Calculated properties

DFT-r2SCAN run on Al₃Pd₂ (P-3m1), D5₁₃ structure, (0001)[-12-10] shear, all other stress components relaxed (remark: the indices depend on the axes' setting, which may be turned 180° about c from the usual one) finished: minimum acoustic wave modulus ρv_min² (17.5% shear strain) = 8.3 GPa
DFT-r2SCAN run on TaC (Fm-3m), in shear on (110) along [1-10], other stresses relaxed (remark: past the first instability in r2SCAN) finished: minimum acoustic wave modulus ρv_min² (10.5% shear strain) = 129.9 GPa, minimum acoustic wave modulus ρv_min² (17.5% shear strain) = 34.9 GPa
DFT-r2SCAN run on RuAl (ruthenium aluminide) (Pm-3m), [210] tensile deformation with full transverse and shear relaxation finished: minimum eigenvalue of the acoustic tensor at 10% tensile strain = 65.6 GPa, minimum eigenvalue of the acoustic tensor at 15% tensile strain = 44.4 GPa
DFT-r2SCAN run on AlAs (F-43m), in tension along [221], other stresses relaxed finished: minimum eigenvalue of the acoustic tensor at 17.5% tensile strain = 9.5 GPa